First-principles data

Compound; Symmetry; Case; Method; E_vac − E_VBM [eV]; measured
(010)-oriented LaCO surface; No. 12; LaCO termination above LaCO, from the bulk band edges; HSE06; 5.66; -
(201̄)-oriented B-ditantalum pentoxide surface; No. 15; O termination above O (out of 3 O), Ta, O, 2 O (out of 3 O) and Ta, from the bulk band edges; HSE06; 10.52; -
(001)-oriented zinc manganese oxide surface; No. 141; a half layer of Zn termination above Mn₂O₄, from the bulk band edges; r2SCAN+U; 5.57; -
Sr2Ca2P2O; I4/mmm; (101) surface, ending in CaO over Sr, from the bulk band edges; HSE06; 2.78; -
MnCrF4; P21/c; (010) surface, ending in F over F and MnCr, from the bulk band edges; r2SCAN+U; 5.04; -
(110)-oriented barium indium niobate surface; No. 225; 2 O termination above Ba₂InNbO₂, from the bulk band edges; HSE06; 7.00; -
(101̄)-oriented LaNb₃O₉ surface; No. 11; La termination above 2 O, from the bulk band edges; HSE06; 6.80; -
(110)-oriented rock-salt barium monoselenide surface; No. 225; a half layer of BaSe termination above BaSe, from the bulk band edges; r2SCAN+rVV10; 4.63; BaSe (cubic, Fm-3m): ionisation energy = 4.7 eV (298 K, photoelectric threshold)